Calculations on the reaction [C4H9O3P]H* + HfCp2Me2 → [C4H9O3P]Hf(C5H5)2Me* + CH4 (HfCp2Me2 = bis(cyclopentadienyl)dimethylhafnium) at a full inhibitor layer of butylphosphonic acid (bound by BuPO3H2 + OH* → PC4H10O3* + H2O; 3.4 per nm²), less one molecule per cell, on a-SiO2 slab with 4.1 surface OH per nm² (cell footprint 1.45 nm², gas pressure set to 10 Pa) with transition-state theory on rev-vdW-DF2//r²SCAN+rVV10 (remark: not checked against measurements; one patch of a glass that a learned potential made; the slab has a lower form; with estimated vibrations) yield an Arrhenius activation energy at 250 °C, relative to the adsorbed state of 0.70 eV, a log k (base 10, k in s⁻¹) for the surface reaction from the adsorbed state at 250 °C of 4.9, a common logarithm of the rate coefficient for the reverse process (per second) at 250 °C of -15.4, an Arrhenius desorption energy E_des of the gaseous product, T = 250 °C of 0.15 eV, a common logarithm of k_des in s⁻¹ for the volatile product at 250 °C of 11.1 and a log10 of the reaction probability at 250 °C of -6.6.
Calculations on the reaction N-H* + WOCl4 → N-WOCl3* + HCl on a-Si3N4 surface bearing 4.3 NH2 groups and 4.3 NH groups per nm² (cell footprint 1.16 nm², gas pressure set to 10 Pa) with transition-state theory on optB88-vdW//r²SCAN+rVV10 (remark: r2SCAN+rVV10 missed its lab check on sticking probabilities; includes a surface proton's move; its edge-sharing tetrahedra may be unusually reactive; one patch of a glass that a learned potential made; the saddle may be that of another motion; the slab has a lower form) yield an Arrhenius activation energy at 250 °C, relative to the adsorbed state of 1.22 eV and a log k (base 10, k in s⁻¹) for the surface reaction from the adsorbed state at 250 °C of 3.9.